Computed values

L12 PdCu$_{3}$ (space group Pm-3m, cubic), (001) in-plane biaxial strain of +1.6%
functional: CHGNet 0.3.0 (machine-learned potential)
lowest q = 0 optical phonon frequency ν$_{opt}$ (minus sign if imaginary): 103.5 cm-1

PbGaSiH (space group P3m1)
functional: DFT-PBE
calculated band gap: 0.00 eV

RhCuAl2 (space group Fm-3m)
functional: PET-OMat-S (machine-learned potential)
lowest q = 0 optical phonon frequency ν$_{opt}$ (minus sign if imaginary): 129.2 cm-1

discandium carbide (space group P-3m1, trigonal), lattice parameters set to Ta$_{2}$C values
functional: DFT-PBEsol
average distance from each atom to its closest neighbor: 2.147 Å
average distance from the Sc site to its 3 nearest neighbors: 2.147 Å

aluminium antimonide, (001) in-plane biaxial strain of +3%
functional: PET-OMat-S (machine-learned potential)
energy relative to the unstrained structure: 11.76 meV/atom
average in-plane stress (tensile positive): 2.035 GPa

cubic mercury difluoride
functional: DFT-PBEsol
remark: doubtful
calculated band gap: 0.77 eV

zinc-blende GaSb (space group F-43m)
functional: DFT-PBE
remark: doubtful: so small a gap may close between the k-points
calculated band gap: 0.06 eV
lab value: band gap = 0.73 eV (298 K)

B$_{2}$NP (space group Pmc2$_{1}$, orthorhombic)
functional: DFT-PBEsol
harmonic mean of the directional hole effective masses: 0.268 m₀
Hill shear modulus: 217.4 GPa
Young's modulus E in the Hill approximation: 498.7 GPa
Hill-averaged Poisson ratio: 0.147
empirically predicted hardness H$_{V}$: 32.82 GPa